r²SCAN gives Nb$_2$Mn$_3$Fe in C2 a ΔH$_f$ of -0.01 eV atom⁻¹.
r²SCAN gives LiHgO in R$\bar{3}$m a theoretical band-gap energy of 1.21 eV.
r2SCAN+U gives FeCrO$_2$(OH)$_2$ in Cc a theoretical band-gap energy of 2.30 eV.
r²SCAN gives CuGa$_2$PN$_4$ in I$\bar{4}$ an ion-clamped dielectric constant (r²SCAN) of 5.83.
r²SCAN predicts that Cr$_3$CoB$_2$ in Fmm2 has a maximum atomic magnetic moment μ$_{max}$ of 0.75 μB, a μ_0M_s of 0.00 T, an absolute value of the spin polarization at E$_F$ of 0.0 % and an energy of the lowest non-ferromagnetic order relative to the ferromagnetic state of -2 meV per magnetic atom.
r²SCAN predicts that CrNiAs in P-62m (no spin) has a bulk modulus K of 208 GPa.
HSE predicts that Na6ZrO5 in I4mm has a theoretical band-gap energy of 4.08 eV.
r²SCAN predicts that Fe$_6$NiSn in R$\bar{3}$m has a mean atomic volume of 12.8 A^3/atom.
LDA gives Ti2ZnN in P63/mmc (compare: structure) a DFT-LDA atomic volume of 12.39 A^3/atom and a LDA-calculated formation enthalpy ΔH$_f$ at 0 K of -1.248 eV atom⁻¹.
r2SCAN+rVV10 predicts that ordered Cs$_{0.5}$K$_{0.5}$VCl$_3$ in P6$_3$/mmc has a D$_{calc}$ of 3.24 g/cm3, an E$_{hull}$ (compound itself excluded from the hull) of 30 meV atom⁻¹ and a crystal binding energy relative to isolated atoms of 3.96 eV atom⁻¹.
r²SCAN predicts that KNaCrO4 in P-1 (no spin) has a bulk modulus K of 24 GPa.
GGA-PBE gives Er$_3$Mo$_2$B$_{10}$ in P6/mmm (remark: 4f moments left out) a magnetization M of 0.00 μB per atom.
r²SCAN predicts that PtGa in Pm$\bar{3}$m has a magnetization M of 0.00 μB per atom.
HSE predicts that Mg$_5$Al$_2$Po$_3$Se$_5$ in Cm has a theoretical band-gap energy of 2.48 eV.
r²SCAN predicts that LiEuSb in P63/mmc has a mean atomic volume of 26.4 A^3/atom.
r2SCAN with spin-orbit coupling predicts that Zr2RuPtSb2 in I-42d has a VB-edge spin splitting Δ$_v$ from r2SCAN of 0.000 meV, a Rashba parameter at the VBM (r2SCAN) of 0.05 eV Å, a conduction-band-edge spin splitting calculated with r²SCAN of 1 meV and a r2SCAN VBM valley splitting of 0.000 meV.
r²SCAN gives BaYCuSe$_3$ in Cmcm a theoretical band-gap energy of 1.24 eV.
r²SCAN predicts that Lu$_{12}$Re$_3$Ru$_4$ in P$\bar{6}$ has a ΔH$_f$ of -0.29 eV atom⁻¹.
r2SCAN+U gives MgAlCrO$_4$ spinel in Imma a mean atomic volume of 9.7 A^3/atom.
r2SCAN+rVV10 predicts that RbMnO$_2$ in C2/m has a ΔH$_f$ of -1.92 eV atom⁻¹.
GGA-PBE predicts that CoBO3 in R-3c has a magnetization M of 0.00 μB per atom.
HSE predicts that KAuO in Imma has a mean atomic volume of 30.8 A^3/atom.
r²SCAN predicts that MgRhIr$_2$ in Imm2 has a ΔH$_f$ of -0.29 eV atom⁻¹.
r²SCAN predicts that Li4NiCu7Si4 in P-43m has a magnetization M of 0.00 μB per atom.
r2SCAN+U gives NaNiMoF$_6$ in P321 a mean atomic volume of 13.0 A^3/atom.
HSE predicts that BaSrIrH5 in P4/nmm has a theoretical minimum vertical gap between the valence and conduction bands of 1.06 eV.
r²SCAN predicts that CaCeF6 in Fm-3m has a mean atomic volume of 21.6 A^3/atom.
r2SCAN+U predicts that LuNiO$_3$ in P$\bar{1}$ has a theoretical band-gap energy of 0.00 eV.
GGA-PBE predicts that V$_6$RhGa in Pm$\bar{3}$ (NM calculation) has a ΔH$_f$ of -0.27 eV atom⁻¹.
r²SCAN predicts that Zr$_2$Ir in Fd$\bar{3}$m has a D$_{calc}$ of 10.20 g/cm3, an E$_{hull}$ (compound itself excluded from the hull) of 71 meV atom⁻¹, a crystal binding energy relative to isolated atoms of 6.86 eV atom⁻¹ and a total density of states (TDOS) at E$_F$ of 1.03 per eV per atom.
r²SCAN gives BaYCuFeO$_5$ in P4/nmm a ΔH$_f$ of -2.43 eV atom⁻¹.
an independent-particle absorption spectrum (r2SCAN, shifted to HSE06's gap) gives LaNb$_3$O$_6$ in Cm (gap: HSE06, wavelength: 589, thickness: 500) a theoretical absorption onset relative to the band gap of 0.19 eV, a refractive index at a wavelength of 589 nm of 3.20 and a birefringence at a wavelength of 589 nm of 1.187.